Calculated properties

Compound & System & Method & Result \\
\hline
gaseous Hf(EtCp)(NMe2)⁺ & doublet, rearranged, cation of: (dimethylamido)(ethylcyclopentadienyl)hafnium & ωB97X-D3(BJ) & shortest Hf-C distance 2.363 Å; Hf-N distance 1.974 Å \\
gaseous HfPh(OMe)3⁺ & doublet, rearranged, cation of: trimethoxo(phenyl)hafnium & ωB97X-D3(BJ) & shortest Hf-C distance 2.749 Å; shortest Hf-O distance 1.894 Å \\
gaseous HfCp(OH)⁻ & doublet, anion of: (cyclopentadienyl)(hydroxo)hafnium & ωB97X-D3(BJ) & shortest Hf-C distance (center to ligand) 2.473 Å; longest Hf-C distance (center to ligand) 2.613 Å; Hf-O distance 1.951 Å; Cp-Hf-O angle 177 degrees \\
gaseous HfCp(NMe2)2⁺ & singlet, cation of: (cyclopentadienyl)bis(dimethylamido)hafnium & ωB97X-D3(BJ) & shortest Hf-C distance (center to ligand) 2.439 Å; longest Hf-C distance (center to ligand) 2.504 Å; shortest Hf-N distance (center to ligand) 1.978 Å; longest Hf-N distance (center to ligand) 2.011 Å; smallest Cp-Hf-N angle 112 degrees; largest Cp-Hf-N angle 122 degrees \\
gaseous HfCpH2 & name: (cyclopentadienyl)dihydridohafnium & ωB97X-D3(BJ) & shortest Hf-C distance (center to ligand) 2.411 Å; longest Hf-C distance (center to ligand) 2.536 Å; shortest Hf-H distance (center to ligand) 1.885 Å; longest Hf-H distance (center to ligand) 1.907 Å; smallest Cp-Hf-H angle 110 degrees; largest Cp-Hf-H angle 132 degrees \\
gaseous HfCp(OMe)2 & name: (cyclopentadienyl)dimethoxohafnium & ωB97X-D3(BJ) & shortest Hf-C distance (center to ligand) 2.482 Å; longest Hf-C distance (center to ligand) 2.535 Å; Hf-O distance (center to ligand) 1.932 Å; smallest Cp-Hf-O angle 121 degrees; largest Cp-Hf-O angle 125 degrees; O-Hf-O angle 114 degrees \\
gaseous HfCp2(NMe2)2 & - & PBE0-D3(BJ) & shortest Hf-C distance (centre to ligand) 2.521 Å; longest Hf-C distance (centre to ligand) 2.575 Å; Hf-N distance (centre to ligand) 2.074 Å; intrinsic atomic orbital charge on the central Hf 1.30 e; Bader charge on the central Hf 2.31 e \\
gaseous HfCp2(OMe)2 & name: bis(cyclopentadienyl)dimethoxohafnium & ωB97X-D3(BJ) & shortest Hf-C distance (center to ligand) 2.529 Å; longest Hf-C distance (center to ligand) 2.546 Å; Hf-O distance (center to ligand) 1.974 Å; Cp-Hf-Cp angle 129 degrees; smallest Cp-Hf-O angle 105 degrees; largest Cp-Hf-O angle 108 degrees \\
gaseous HfCp(OH)⁺ & doublet, cation of: (cyclopentadienyl)(hydroxo)hafnium & ωB97X-D3(BJ) & shortest Hf-C distance (center to ligand) 2.380 Å; longest Hf-C distance (center to ligand) 2.489 Å; Hf-O distance 1.876 Å; Cp-Hf-O angle 128 degrees \\
gaseous HfCp2Cl & name: chlorobis(cyclopentadienyl)hafnium & ωB97X-D3(BJ) & shortest Hf-C distance (center to ligand) 2.455 Å; longest Hf-C distance (center to ligand) 2.498 Å; Hf-Cl distance 2.407 Å; Cl-Hf-Cp angle 112 degrees; Cp-Hf-Cp angle 137 degrees \\
gaseous HfCp2(OEt)2 & - & PBE0-D3(BJ) & shortest Hf-C distance (centre to ligand) 2.522 Å; longest Hf-C distance (centre to ligand) 2.547 Å; Hf-O distance (centre to ligand) 1.952 Å; intrinsic atomic orbital charge on the central Hf 1.43 e; Bader charge on the central Hf 2.43 e \\
gaseous HfCpCl3 & name: trichloro(cyclopentadienyl)hafnium & ωB97X-D3(BJ) & shortest Hf-C distance (center to ligand) 2.471 Å; longest Hf-C distance (center to ligand) 2.482 Å; Hf-Cl distance (center to ligand) 2.349 Å; smallest Cl-Hf-Cl angle 105 degrees; largest Cl-Hf-Cl angle 106 degrees; smallest Cl-Hf-Cp angle 113 degrees \\